With WC, we obtain for InGaAl4P6 in C222, orthorhombic (+1.5% uniaxial deformation along [010]) (remark: doubtful) a conduction-band effective mass of 0.35 m_0.

Calculations on ReB4 in Immm, orthorhombic (+2.25% equibiaxial strain in (010)) with GGA-PBE yield an a-axis length of 3.062 Å, a cell length b of 4.885 Å, a c of 5.810 Å, a density of 8.770 g/cc, an average nearest-neighbor distance ⟨dNN⟩ of 1.884 Å and a smallest first-neighbour distance of rhenium of 2.218 Å.

With GGA-PBE, we obtain for K2AgF3 in P-3m1 a volume per atom of 18.3 Å^3/atom.

Calculations on wurtzite CdSe (ε_biax = +1.6% in the (0001) plane, all other strains zero) with bond-order (force field) yield a strain energy of 5.241 meV/atom and a direction-averaged in-plane stress σip (positive for tension) of 1.834 GPa.

With RPBE, we obtain for MgTeO in R3, rhombohedral a reciprocal of the direction-averaged inverse hole effective mass of 0.603 m_0.

With RPBE+U, we obtain for CaCrCl5 in C2/c, monoclinic (AFM, alternating (001) planes) a calculated band gap of 1.83 eV.

With rev-vdW-DF2, we obtain for Ge2SSe in Pmn21 (+1.2% biaxial strain in the (010) plane) a strain energy of 1.649 meV/atom and a direction-averaged in-plane stress σip (positive for tension) of 1.079 GPa.

With r²SCAN+D3(BJ)-ATM, we obtain for Li3LaBi2 in P-3m1, trigonal (-1% equibiaxial strain in (0001)) a strain energy of 1.459 meV/atom and a direction-averaged in-plane stress σip (positive for tension) of -0.987 GPa.